Calculated properties

Formula, Symmetry, System, Functional, Remark, Result
ordered MoS₀.₅Se₁.₅, -, "nanosheet, uniaxial Δa/a_0 = -1.5%, with a the shortest lattice vector", Stillinger-Weber (force field), -, "energy relative to the unstrained cell 2.196 meV/atom; uniaxial stress, positive in tension -1.531 N/m"
SrAg₂, Imma, +3% biaxial strain parallel to (001), DFT (PBE), doubtful, energy relative to the unstrained cell 7.577 meV/atom
BaMnAu2, P4/mmm, +0.5% biaxial strain in the (110) plane, SevenNet-0 (machine-learned potential), -, "energy relative to the unstrained cell 0.216 meV/atom; mean in-plane stress, positive in tension 0.284 GPa"
Ta₄Nb₄SiCN₄, C222, "(001)-plane biaxial strain: -4.5%, cell clamped out of plane", PET-MAD-S 1.6 (machine-learned potential), -, "energy relative to the unstrained cell 103.0 meV/atom; mean in-plane stress, positive in tension -31.01 GPa"
Li₂CdSnS₄, Pmn2₁, +2.4% biaxial strain parallel to (001), PET-MAD-S 1.6 (machine-learned potential), -, "energy relative to the unstrained cell 6.314 meV/atom; mean in-plane stress, positive in tension 1.776 GPa"
NbCrN, P4/nmm, -1% biaxial strain parallel to (001), PET-MAD-S 1.6 (machine-learned potential), -, "energy relative to the unstrained cell 5.116 meV/atom; mean in-plane stress, positive in tension -7.475 GPa"
InGa₂Sb₃, I4̄m2, +1.2% biaxial strain parallel to (100), DFT (PBEsol), -, "energy relative to the unstrained cell 2.393 meV/atom; mean in-plane stress, positive in tension 1.127 GPa"
ordered Cu₂Sn₀.₅Si₀.₅O₄, P2/m, +3% biaxial strain parallel to (001), DFT (PBE), -, "energy relative to the unstrained cell 10.91 meV/atom; mean in-plane stress, positive in tension 5.122 GPa"
w-BN, P63mc, +2% biaxial strain in the (10-10) plane, DFT (PBEsol), -, "energy relative to the unstrained cell 14.23 meV/atom; mean in-plane stress, positive in tension 19.11 GPa"
ordered In₀.₇₅Ga₀.₂₅N, P3m1, "(0001)-plane biaxial strain: +1%, cell clamped out of plane", GFN1-xTB (tight binding), -, "energy relative to the unstrained cell 1.789 meV/atom; mean in-plane stress, positive in tension 1.738 GPa"
VWN₂, Imm2, "(010)-plane biaxial strain: +2%, cell clamped out of plane", PET-OMAD-S (machine-learned potential), -, "energy relative to the unstrained cell 16.98 meV/atom; mean in-plane stress, positive in tension 14.01 GPa"
CdZn2S2Te, P3m1, +1% biaxial strain in the (11-20) plane, Stillinger-Weber (force field), -, "energy relative to the unstrained cell 2.035 meV/atom; mean in-plane stress, positive in tension 1.329 GPa"
CoSe, P6₃/mmc, "[0001] axis strained by +1.5%, remaining dimensions unchanged", CHGNet 0.3.0 (machine-learned potential), doubtful: it relaxed to a cell whose proportions differ from the given one's by over 8%, "energy relative to the unstrained cell 1.943 meV/atom; uniaxial stress, positive in tension 1.842 GPa"
SnSi7, P-43m, +1% uniaxial strain along [110], DFT (PBEsol), -, "energy relative to the unstrained cell 0.895 meV/atom; uniaxial stress, positive in tension 1.325 GPa"
Pb₃S₂Se, I4/mmm, "[001] axis strained by +1.5%, remaining dimensions unchanged", DFT (PBEsol), -, "energy relative to the unstrained cell 2.519 meV/atom; uniaxial stress, positive in tension 1.950 GPa"
TiO2, P6422, "-3% biaxial strain in the (0001) plane, other dimensions held", Buckingham (force field), -, "energy relative to the unstrained cell 18.21 meV/atom; mean in-plane stress, positive in tension -4.677 GPa"